When H$_2$* → 2 H* on the (100) facet of RuAl, Al-terminated and precovered with 5.6 Cl per nm² (supercell area of 1.07 nm²) is calculated with harmonic transition-state theory on r2SCAN+rVV10//rev-vdW-DF2 (remark: the same calculation in rev-vdW-DF2 missed its lab check on clean surfaces' barriers; the search may have missed a lower arrangement of the layer), the log10 of the forward rate constant in s⁻¹ (200 °C) is 1.9, the log10 of the forward rate constant in s⁻¹ (300 °C) is 3.7, the log10 of the forward rate constant in s⁻¹ (400 °C) is 4.9, the log10 of the backward rate constant in s⁻¹ (300 °C, per site at unit coverages) is -2.5 and the log10 of the reaction probability per collision from the gas (300 °C, if the layer doesn't block it) is -8.8. When the 18 Ga atoms in amorphous In-Ga-O with In:Ga = 3:1 (sample 5, generated by quenching, no defect introduced) is calculated with r2SCAN (remark: such values missed their lab check; a learned potential made the glass), the mean size of the quadrupole coupling C_Q of ⁷¹Ga (over all) is 14.5 MHz, the mean size of the quadrupole coupling C_Q of ⁷¹Ga (over the 9 bonded to 4 O) is 16.5 MHz and the mean size of the quadrupole coupling C_Q of ⁷¹Ga (over the 7 bonded to 5 O) is 12.7 MHz. We ran PBEsol on the band of the C-H stretch of CH2 bonded to C and N (the higher in wavenumber of 2 such; one mode per cell) at the reacting site before the step O-Hf(NEtMe)(OH)2* + H2O → O-Hf(OH)3* + HNEtMe (earlier: Hf(NEtMe)4 binds at O-H and loses NEtMe as HNEtMe, then H2O replaces the grafted group's NEtMe with OH, releasing HNEtMe (twice)) on α-cristobalite SiO2(101) with 4.9 single silanols per nm² (1.6 nm² cell) (remark: not checked against measurements; rough, from few k-points) and found that its infrared intensity (per cell, summed over both in-plane directions) is 11 km/mol. We ran r2SCAN on an O atom (bonded to 1 Ga and 3 Zn; 3.58 Å from the defect) at an O vacancy holding one H (charge +1; as H on metal; the missing O was bonded to 2 Ga and 1 Zn; nearest metals Ga at 1.8 Å, Zn at 2.0 Å, Ga at 2.8 Å, Ga at 3.5 Å and Ga at 3.6 Å) in amorphous Ga-Zn-O with Ga:Zn = 1:1 (remark: not checked against measurements; a learned potential made the glass; without the cell's charged background, about 0.2 eV higher per unit of positive charge; with the core hole its sign may differ) and found that its initial-state O 1s binding-energy shift (relative to its element's mean in the defect-free film) is 0.78 eV and its initial-state O 1s binding-energy shift (relative to the same atom without the defect) is 0.18 eV. When an O atom (bonded to 2 In, 1 Ga and 1 Zn; 2.68 Å from the defect) at an O vacancy (charge 0; the missing O was bonded to 2 In and 1 Ga; nearest metals Zn at 1.5 Å, Ga at 1.8 Å, In at 2.2 Å, In at 2.4 Å and In at 3.7 Å) in amorphous multicomponent oxide with In, Ga and Zn cations in a mole ratio of 1:2:1 is calculated with r2SCAN (remark: not checked against measurements; a learned potential made the glass; with the core hole its sign may differ), the initial-state O 1s binding-energy shift (relative to its element's mean in the defect-free film) is -0.27 eV and the initial-state O 1s binding-energy shift (relative to the same atom without the defect) is 0.18 eV. When the reaction RhH(PF3)4* → RhH(PF3)3* + PF3* on Rh(111) precovered with 5.7 CO per nm² (1.57 nm² cell) is calculated with harmonic transition-state theory on optB88-vdW//rev-vdW-DF2 (remark: the same calculation in rev-vdW-DF2 missed its lab check on clean surfaces' barriers; any barrier to entering the layer is left out; may be too fast, as any rise to the separated fragments isn't counted), the log10 of the reaction probability per collision from the gas (300 °C, if the layer doesn't block it) is 0.0. We ran r2SCAN on an O atom (of a hydroxyl; neighbours In at 2.17 Å (which has 5 O), In at 2.33 Å (6 O), In at 2.43 Å (5 O); H at 0.995 Å; 1.0 Å from the defect) at interstitial H (charge -1; as a hydroxyl; nearest metals In at 2.5 Å, In at 2.6 Å, In at 2.8 Å, In at 2.8 Å and In at 3.0 Å) in glassy In$_2$O$_3$ (remark: not checked against measurements; a learned potential made the glass; it may ionize in a larger cell; metals trap two of the electrons, and in HSE06 such forms are almost never as stable as charge +1; includes a lasting rearrangement of the glass; without the cell's charged background, about 0.2 eV higher per unit of positive charge; with the core hole its sign may differ) and found that its initial-state O 1s binding-energy shift (relative to its element's mean in the defect-free film) is 0.50 eV and its initial-state O 1s binding-energy shift (relative to the same atom without the defect) is 1.17 eV. When S-doped In$_2$O$_3$ (Ia-3, 4.8×10²⁰ cm⁻³, 1.04% of O sites substituted) (neutral dopants arranged periodically, fixed undoped r2SCAN cell, without spin-orbit interaction) is calculated with TASK on r2SCAN geometries (remark: not checked against measurements; other states lie between the host-like edges), the theoretical gap between the doped cell's filled and empty bands (at the sampled k-points) is 2.272 eV. We ran r2SCAN on an O atom (bonded to 2 In and 1 Zn at 2.00 to 2.04 Å) in amorphous multicomponent oxide with In, Ga and Zn cations in a mole ratio of 1:3:2 (sample 6, generated by quenching, no defect introduced) (remark: such values missed their lab check; a learned potential made the glass) and found that its quadrupole coupling C_Q of ¹⁷O is 5.71 MHz and its field-gradient asymmetry η is 0.40. We ran HSE06 on the complex formed by a titanium dopant on a hafnium site and hydrogen at an interstitial site in HfO$_2$ (hafnium oxide) in Pca2$_1$ (charge -2, spin 1/2, about C1 symmetry, nucleus: O with 2 Hf at 2.05 to 2.07 Å, 1 Ti at 2.08 Å and 1 H at 2.34 Å, 2.08 Å from the atom with the most spin) (remark: the electron may be partly the host's own) and found that its isotropic ¹⁷O hyperfine coupling a is 3.30 MHz, its axial ¹⁷O hyperfine coupling b (A∥ = a + 2b) is -0.98 MHz, its quadrupole coupling eQVzz/h of ¹⁷O is 1.50 MHz, its field-gradient asymmetry η is 0.59, its net spin on the atom (in its Voronoi cell) is -0.002 electrons and its net p spin on the atom (in its PAW sphere) is -0.007 electrons. When the band of the N-H stretch of weakly hydrogen-bonded NH bonded to two Si (one mode per cell) at the reacting site before the step N-H* + N-HfCl3* → (N)2HfCl2* + HCl (earlier: HfCl4 binds at N-H and loses Cl as HCl) on β-Si$_3$N$_4$(0001) with surface densities of 6.0 nm⁻² for NH$_2$ and 6.0 nm⁻² for NH (1.5 nm² surface cell) is calculated with PBEsol (remark: not checked against measurements), the infrared intensity (per cell, field normal to the surface) is 15 km/mol. We ran HSE06 at r2SCAN's lattice on Ga on As's site next to S on As's site in zinc-blende GaAs in F-43m (charge 0, Cs symmetry) and found that its mean distance from S to 4 Ga neighbours (for the defect's S, 64-site cell, one k-point) is 2.479 Å. We ran HSE06 on interstitial Au in wurtzite GaN in P63mc (charge +2, spin 1/2, about Cs symmetry, nucleus: N with 2 Ga at 1.89 Å and 1 Au at 1.90 Å, with the most spin) and found that its principal ¹⁴N hyperfine value (smallest in size) is -6.80 MHz, its principal ¹⁴N hyperfine value (middle in size) is -7.42 MHz, its principal ¹⁴N hyperfine value (largest in size) is 99.9 MHz and its core-polarization part of the isotropic ¹⁴N hyperfine coupling is -36.5 MHz. We ran ωB97M-V//r2SCAN+rVV10 on the reaction O-H* + O-Ti(OMe)3* → (O)2Ti(OMe)2* + MeOH (later ligand exchange; following O-H* + Ti(OMe)4 → O-Ti(OMe)3* + MeOH; the grafted Ti is bonded to one O and one OH of the surface) on hydroxylated anatase TiO$_2$(001) with 4.7 terminal OH/nm² (1.28 nm² supercell) (remark: not checked against measurements; may be largely strain; other bonds change too) and found that its reaction energy (to the separated products) is 1.14 eV and its desorption energy of the gaseous product is 0.40 eV. We ran PBEsol on the band of the bend of NH bonded to C and two Mo (mixed with the bend of CH bonded to two C and two Mo; the highest in wavenumber of 3 such; one mode per cell) at the reacting site after the step aniline → NHPh* + H* (aniline dissociates at a bond to H) on bare Mo(110) surface (1.1 nm² surface cell) (remark: such values missed their lab check in r2SCAN+rVV10; the product may have lower forms) and found that its harmonic wavenumber is 1112 cm-1. When an ordered monolayer of the amine C12H27N (R-NH2 → RNH2*, R = dodecyl) on pristine Pd(111) (molecules packed at 4.36 per nm², 2 to a cell) is calculated with rev-vdW-DF2 (remark: not checked against measurements; r2SCAN+rVV10's magnetism here may be an artefact), the reaction energy per molecule (from the uncoated surface and the gas, negative if favourable) is -1.81 eV, the reaction energy per area (from the uncoated surface and the gas, negative if favourable) is -7.9 eV/nm² and the work function of the uncoated surface is 5.56 eV. When hydrolytic cleavage of the hafnium–oxygen bond of the HfO$_2$ model compound Hf(OH)$_3$-OHf(OH)$_3$ by H2O in an aqueous medium (model with 4 extra explicit waters, bond hydrolysis in pure water) is calculated with ωB97M-V/C-PCM//B3LYP-D4 (remark: this method missed its lab check; includes the metal's uptake of water; the metal may hold too few waters; forms with a further bridge, which can be much lower, were left out), the Gibbs energy of the reactant complex relative to the separated reactants (25 °C) is -164.4 kJ/mol, the Gibbs energy of the transition state relative to the separated reactants (Hf-O breaks, 25 °C) is -105.5 kJ/mol and the Gibbs energy of the product complex relative to the separated reactants (25 °C) is -137.0 kJ/mol. We ran rev-vdW-DF2 on Al(CH3)2 adsorbed on Al-terminated γ-TiAl(110) precovered with 17.5 Al per nm² (supercell area of 1.37 nm²) (remark: an adsorbed state may be short-lived) and found that its shortest bond from adsorbate Al to surface Al is 2.73 Å, its Al-C bond length within the adsorbate is 1.97 Å and its C-H bond length within the adsorbate is 1.10 Å. When a C atom (in C2H5N; bonded to 3 H and N) of the adsorbed product of the step NMe2* → MeN=CH2* + H* (earlier: NMe2 is adsorbed alone) on pristine W(110) (θ = 0.88 nm⁻²) is calculated with r2SCAN ΔSCF on r2SCAN+rVV10 geometries (remark: its lab check passed, but had no case like this; the product may have lower forms), the core-level C 1s binding energy (from the Fermi level, calibrated to one measured line) is 285.41 eV. We ran optB86b-vdW on r2SCAN geometries on nickel diffusion via vacancies in HfC (hafnium carbide) in Fm-3m (substituting for Hf, as a complex with a vacant Hf site) (remark: not checked against measurements; a lower path may be missing; activation energies built on it missed their lab check) and found that its migration barrier (in all three dimensions) is 4.71 eV and its top of the highest hop in which the guest moves (above the lowest guest-vacancy pair) is 3.25 eV. We ran r2SCAN on the complex formed by a carbon dopant on an aluminum site and a lanthanum dopant on an aluminum site in corundum (alumina) (charge +2, C1 symmetry, local vibrational mode: the highest of 3) (remark: its lab check passed, but had no case like this) and found that its harmonic wavenumber is 1440 cm-1 and its harmonic wavenumber (¹³C in place of ¹²C at the defect's C) is 1398 cm-1. When [CuBr$_2$]− in water (linear coordination, spin singlet) is calculated with B3LYP-D4/C-PCM with 12 explicit outer waters, the mean bond length from Cu to Br is 2.305 Å, the number of hydrogen bonds donated to the outer waters is 0.00 and the number of hydrogen bonds accepted from the outer waters is 5. We ran LC-ωPBE-D3(BJ)/SMD//B3LYP-D4 with no outer waters on the reaction of [Ce(H$_2$O)$_8$]³⁺ with C$_6$H$_8$N$_3$O$_2$⁻ in water to give [Ce(C$_6$H$_8$N$_3$O$_2$)(H$_2$O)$_7$]²⁺ and H$_2$O (ligand, in any protonation state: L-histidinate) (remark: the same calculation in ωB97M-V/SMD missed its lab check; the method's mean absolute error on like measurements is 10.4 log units) and found that its log10 of the binding constant at 25 °C is 10.5. When N_i in the Mo(110)/a-Al$_2$O$_3$/Mo(110) stack with 6.2 excess O per nm² (at interface 1, 6.8 Å from the electrode's outer plane, in amorphous Al$_2$O$_3$, 8.9×10¹³ per cm²) is calculated with LAK (remark: one site in one model; another charge is nearly as low; a level is partly filled, so the charge isn't a whole one), the number of Bader electrons that the electrode gains from the defect is -1.25 and the Bader charge of the N atom is -2.27 e.